Q: What does MACE-MPA-0 (machine-learned potential) give for orthorhombic BiSnO2Br (Fmm2)?
A: The shear modulus (Hill average) is 20.56 GPa, the Young's modulus (Hill average) is 54.15 GPa, the highest zone-centre vibration of the computed cell is 465.4 cm⁻¹, the Poisson's ratio (Hill average) is 0.317, the longitudinal speed of sound in a polycrystal is 3.295 km/s and the transverse speed of sound in a polycrystal is 1.705 km/s.

Task: estimate the HSE06+D3 result for Al4SeS3Cl4 (P3m1).
Answer: shear modulus (Hill average) 11.40 GPa, Young's modulus (Hill average) 29.07 GPa, elastic constant C11 85.38 GPa, elastic constant C12 24.92 GPa, elastic constant C13 3.40 GPa and elastic constant C33 18.45 GPa